Calculated properties

Compound; Space group; System; Theory; Remark; Result
MgSc2Se; R-3m; -; HSE12s; -; wavenumber of the lowest-lying optical phonon at the Brillouin zone centre (negative if imaginary) 152.4 cm-1
Cs₂CaH₂F₂; I4/mmm; -; r2SCAN+D3(BJ); -; "wavenumber of the lowest-lying optical phonon at the Brillouin zone centre (negative if imaginary) 53.05 cm-1; mean electronic dielectric constant ε∞ 2.668; static refractive index n(0) averaged over directions 1.633; extraordinary minus ordinary refractive index -0.010"
Rh₂IrSb; I4/mmm; -; LDA; -; wavenumber of the lowest-lying optical phonon at the Brillouin zone centre (negative if imaginary) 113.2 cm-1
HfPtS₄; P3̄m1; (0001) in-plane biaxial strain of -2%; optB88-vdW; -; wavenumber of the lowest-lying optical phonon at the Brillouin zone centre (negative if imaginary) 33.93 cm-1
HfFeIrTl; F4̄3m; -; HSE06; -; wavenumber of the lowest-lying optical phonon at the Brillouin zone centre (negative if imaginary) 142.8 cm-1
Ca₅B₃O₉F; Cm; -0.75% strain applied along the [010] axis; r²SCAN; -; "wavenumber of the lowest-lying optical phonon at the Brillouin zone centre (negative if imaginary) 32.92 cm-1; mean electronic dielectric constant ε∞ 2.790; static refractive index n(0) averaged over directions 1.670"
LiSnAs; R3̄m; -; SevenNet-0 (machine-learned potential); -; wavenumber of the lowest-lying optical phonon at the Brillouin zone centre (negative if imaginary) 31.97 cm-1
kesterite Cu2ZnGeS4; I-4; +1% biaxial strain in the (100) plane; r²SCAN; -; wavenumber of the lowest-lying optical phonon at the Brillouin zone centre (negative if imaginary) 80.93 cm-1
V₅Si; R3̄m; cell parameters taken from Ti₅Si; r²SCAN; doubtful: a control may not isolate what it is meant to, or may not be quite as described; wavenumber of the lowest-lying optical phonon at the Brillouin zone centre (negative if imaginary) 87.80 cm-1
Ca2PtAuP2; P-6m2; +4.5% biaxial strain in the (001) plane, other dimensions held; HSE06; -; wavenumber of the lowest-lying optical phonon at the Brillouin zone centre (negative if imaginary) 39.56 cm-1
Nb₄CN₃; Pmm2; -; MACE-MPA-0 (machine-learned potential); -; wavenumber of the lowest-lying optical phonon at the Brillouin zone centre (negative if imaginary) 168.7 cm-1
PdAuZn; I4mm; -; LDA; -; wavenumber of the lowest-lying optical phonon at the Brillouin zone centre (negative if imaginary) 110.7 cm-1
Bi₂AsN; P4/mmm; cell parameters taken from Y₂AsN; r²SCAN; -; wavenumber of the lowest-lying optical phonon at the Brillouin zone centre (negative if imaginary) -252.7 cm-1
KCaBr₃ (potassium calcium bromide); Cmcm; (001) in-plane biaxial strain of -0.75%; r²SCAN; -; wavenumber of the lowest-lying optical phonon at the Brillouin zone centre (negative if imaginary) 41.89 cm-1
SiC (silicon carbide); Cmmm; -; BEEF-vdW; -; wavenumber of the lowest-lying optical phonon at the Brillouin zone centre (negative if imaginary) 257.5 cm-1
TiAuB; Cmcm; cell parameters taken from TiCuB; r²SCAN; -; wavenumber of the lowest-lying optical phonon at the Brillouin zone centre (negative if imaginary) 163.0 cm-1
Ti4NbWAl6; C2/m; -; r²SCAN; -; wavenumber of the lowest-lying optical phonon at the Brillouin zone centre (negative if imaginary) 65.18 cm-1
ZrW₂S₆; C2/m; -; r2SCAN+D3(BJ); -; wavenumber of the lowest-lying optical phonon at the Brillouin zone centre (negative if imaginary) 58.04 cm-1
L12 Fe₃Pt; Pm3̄m; +3% biaxial strain in (111), no Poisson relaxation; HSE06; doubtful: the cells may be in different spin or electronic states, so their differences needn't come from the stated change; wavenumber of the lowest-lying optical phonon at the Brillouin zone centre (negative if imaginary) 130.4 cm-1
Na₃ClF₂; P3̄m1; -; GGA-PBEsol; -; "wavenumber of the lowest-lying optical phonon at the Brillouin zone centre (negative if imaginary) 105.4 cm-1; mean electronic dielectric constant ε∞ 2.199; static refractive index n(0) averaged over directions 1.483; extraordinary minus ordinary refractive index -0.025"
ordered TiMoGe₀.₅Si₀.₅; P4mm; -; GGA-PBEsol; -; wavenumber of the lowest-lying optical phonon at the Brillouin zone centre (negative if imaginary) 121.1 cm-1
In3Al2As3Sb2; R3m; +1.5% biaxial strain in the (10-10) plane; MACE-MPA-0 (machine-learned potential); -; wavenumber of the lowest-lying optical phonon at the Brillouin zone centre (negative if imaginary) 25.87 cm-1
Ba₂CuIn; Fm3̄m; -; r²SCAN; doubtful; wavenumber of the lowest-lying optical phonon at the Brillouin zone centre (negative if imaginary) 36.13 cm-1
SrAuSb; P6̄m2; -1.6% strain applied along the [112̄0] axis; MACE-MPA-0 (machine-learned potential); -; wavenumber of the lowest-lying optical phonon at the Brillouin zone centre (negative if imaginary) 26.93 cm-1